crystal & space group & system & method & remark & result \\
\hline
Sn$_{3}$As$_{2}$Te$_{2}$S$_{4}$ & R$\bar{3}$m & - & r2SCAN + spin-orbit coupling & The undoped crystal's own electrons and holes change the coefficient by 10 μV/K or more up to 10¹⁸ per cm³ at 300 K, up to 10¹⁹ at 600 K and up to 10²⁰ at 900 K, and the second set's often at heavier doping and lower temperature too. Those values hang on the gap, and on giving electrons and holes the same relaxation time. r2SCAN usually makes a gap too narrow. HSE06 gives these bands a gap of 0.18 eV & undoped conductivity over relaxation time (300 K) 0.27 ×10¹⁸ per Ω m s; undoped conductivity over relaxation time (600 K) 1.9 ×10¹⁸ per Ω m s; undoped conductivity over relaxation time (900 K) 5.0 ×10¹⁸ per Ω m s \\
FeVSbO6 & P42nm & at 300 K & r2SCAN+U & - & frequency below which heat is carried (50%) 88 cm-1; frequency below which heat is carried (90%) 243 cm-1 \\
MgCd$_{3}$Te$_{4}$ & P$\bar{4}$3m & at 300 K & r2SCAN+rVV10 & - & median free path (heat carriers) 130 nm; median speed (heat carriers) 1.6 km/s; median lifetime (heat carriers) 93 ps \\
KYGeS₄ & P2₁ & at 600 kelvin & r2SCAN+rVV10 & - & lattice thermal conductivity (a) 0.91 W/(m K); lattice thermal conductivity (b) 0.78 W/(m K); lattice thermal conductivity (c) 0.44 W/(m K) \\
β-zirconium oxide phosphate & - & - & r2SCAN & - & electron Frohlich coupling 4.77; electron polaron binding 409 meV; hole Frohlich coupling 6.08; mean longitudinal polar phonon 79 meV \\
ZnBeGe2N4 & I-4 & at 600 K & r2SCAN & - & lattice thermal conductivity (a) 19 W/(m K); lattice thermal conductivity (b) 19 W/(m K); lattice thermal conductivity (c) 23 W/(m K) \\
NbPd$_{8}$ & I4/mmm & - & r2SCAN & - & phonon energy below which half of the resistivity at 77 K lies 14 meV \\
defect chalcopyrite HgGa2S4 & I-4 & - & r2SCAN & - & powder d 22.1 pm/V; largest d with pump and harmonic polarised alike 30.2 pm/V; Miller ratio 0.170 pm/V \\
BaAu$_{2}$VSe$_{4}$ & I222 & - & r2SCAN+rVV10 & - & mean on site force constant (Ba) 42 N/m; mean on site force constant (Au) 97 N/m; mean on site force constant (V) 216 N/m; mean on site force constant (Se) 117 N/m \\
AgGeTaO5 & C2/c & - & r2SCAN & - & nearest neighbours (Ge–O) 1.75 Å; nearest neighbours (Ta–O) 1.95 Å; nearest neighbours (Ag–O) 2.39 Å \\
Hf2RuPdSb2 & I-42d & - & r2SCAN & - & strongest infrared line 217 cm-1; strongest infrared line's intensity 645 km/mol; total infrared intensity 1940 km/mol; highest polar longitudinal frequency 245 cm-1 \\
SrAg$_{2}$GeSe$_{4}$ & I222 & - & r2SCAN+rVV10 & - & energy of formation -0.8 eV/atom \\
NH4NaSO4·2H2O & P212121 & - & r2SCAN+rVV10 and r2SCAN & - & largest longitudinal e 0.00 C/m²; largest longitudinal d 0.3 pC/N; size of hydrostatic d 0.0 pC/N; largest thickness coupling k2 0.0 %; largest shear thickness coupling k2 0.0 %; largest clamped film e31f 0.03 C/m² \\
cementite-type Pd$_{3}$Si & - & electrons in the conduction band & r2SCAN + spin-orbit coupling & The undoped crystal's own electrons and holes change the coefficient by 10 μV/K or more up to 10²¹ per cm³ at 300 K, up to 10²¹ at 600 K and up to 10²¹ at 900 K, and the second set's often at heavier doping and lower temperature too. Those values, of which some even have their sign reversed, hang on the overlap, and on giving electrons and holes the same relaxation time & Seebeck coefficient at 300 K (doping 1e+18 per cm³) -7 μV/K; Seebeck coefficient at 300 K (doping 1e+19 per cm³) -7 μV/K; Seebeck coefficient at 300 K (doping 1e+20 per cm³) -7 μV/K; Seebeck coefficient at 300 K (doping 1e+21 per cm³) -3 μV/K \\
BaBPO5 & P3221 & at 600 K & r2SCAN & - & lattice thermal conductivity 1.7 W/(m K); isotopically pure lattice thermal conductivity 1.7 W/(m K); lattice thermal conductivity in 100 nm grains 1.6 W/(m K); lattice thermal diffusivity 0.62 mm²/s; isochoric heat capacity 2.72 MJ/(m³ K); heat capacity weighted anharmonic linewidth percent of frequency 5.1 \\
calcium pyroniobate & Cmc2$_{1}$ & - & r2SCAN & - & strongest infrared line 224 cm-1; strongest infrared line's intensity 2163 km/mol; total infrared intensity 15372 km/mol; highest polar longitudinal frequency 900 cm-1 \\